Calculated properties

At the a hydrogen-like model (on r2SCAN+rVV10's band mass) level, an aluminum-for-tin substitution in Bi2SnS4 (space group R-3m) (remark: a hydrogen-like estimate) shows an EC − ED (HSE06) of 0.00 eV.

At the the study of a defect in HSE06 (with r2SCAN's lattice and size correction) level, interstitial F in Pb8Zr5Ti3O24 (space group Pm) shows an EC − ED (HSE06) of 2.87 eV, a HSE06 defect acceptor level above the VBM of 0.80 eV and a deepest defect transition level measured from the nearer of the VBM and CBM (HSE06) of 0.80 eV.

According to the study of a defect in HSE06 (with r2SCAN's lattice and size correction), Sn on Al's site in SrAl2S4 (space group Fddd) has an EC − ED (HSE06) of 2.14 eV, a HSE06 defect acceptor level above the VBM of 2.67 eV and a deepest defect transition level measured from the nearer of the VBM and CBM (HSE06) of 2.14 eV.

At the the study of a defect in HSE06 (on r2SCAN's structures) level, Na vacancy in KNaPrNbO5 (space group P4/nmm) (remark: 4f levels left out) shows an EC − ED (HSE06) of 3.72 eV, a HSE06 defect acceptor level above the VBM of 1.09 eV and a deepest defect transition level measured from the nearer of the VBM and CBM (HSE06) of 1.09 eV.

At the the study of a defect in HSE06 (in r2SCAN+rVV10's lattice) level, B on C's site in PbCN2 (space group Pnma) shows an EC − ED (HSE06) of 2.20 eV, a HSE06 defect acceptor level above the VBM of 0.41 eV and a deepest defect transition level measured from the nearer of the VBM and CBM (HSE06) of 0.41 eV.

According to the study of a defect in HSE06 (with r2SCAN+rVV10's lattice and size correction), a germanium-for-bismuth substitution in SrBi2O4 (space group C2/m) has an EC − ED (HSE06) of 1.38 eV, a HSE06 defect acceptor level above the VBM of 2.40 eV and a deepest defect transition level measured from the nearer of the VBM and CBM (HSE06) of 1.38 eV.

At the the study of a defect in HSE06 (with r2SCAN's lattice and size correction) level, a nitrogen-for-germanium substitution in barium digermanate (BaGe2O5) (space group Cmce) shows an EC − ED (HSE06) of 1.32 eV, a HSE06 defect acceptor level above the VBM of 2.64 eV and a deepest defect transition level measured from the nearer of the VBM and CBM (HSE06) of 1.32 eV.

At the the study of a defect in HSE06 (with r2SCAN+rVV10's lattice and size correction) level, a palladium interstitial in 2H-molybdenum disulfide (space group P6_3/mmc) shows an EC − ED (HSE06) of 1.42 eV and a deepest defect transition level measured from the nearer of the VBM and CBM (HSE06) of 0.04 eV.

At the a hydrogen-like model (on r2SCAN's band mass) level, interstitial H in HgGa4Sb4Te (space group R3m) (remark: a hydrogen-like estimate) shows an EC − ED (HSE06) of 0.00 eV and a deepest defect transition level measured from the nearer of the VBM and CBM (HSE06) of 0.00 eV.

At the the study of a defect in HSE06 (with r2SCAN's lattice and size correction) level, a hydrogen interstitial in CuGaOS (space group P2_1/c) shows an EC − ED (HSE06) of 0.34 eV, a HSE06 defect acceptor level above the VBM of 1.03 eV, a deepest defect transition level measured from the nearer of the VBM and CBM (HSE06) of 0.34 eV and a HSE06 defect formation energy of interstitial hydrogen in the +1 charge state (Fermi level at the VBM, H2 gas reservoir) of 0.77 eV.

According to the study of a defect in HSE06 (with r2SCAN's lattice and size correction), a molybdenum-for-cadmium substitution in CdZn2S3 (space group Cc) has an EC − ED (HSE06) of 0.49 eV and a deepest defect transition level measured from the nearer of the VBM and CBM (HSE06) of 1.14 eV.

At the the study of a defect in HSE06 (with r2SCAN's lattice and size correction) level, an iodine-for-oxygen substitution in Ba2Nb2O7 (space group C2/m) shows an EC − ED (HSE06) of 1.63 eV, a HSE06 defect acceptor level above the VBM of 4.76 eV and a deepest defect transition level measured from the nearer of the VBM and CBM (HSE06) of 1.63 eV.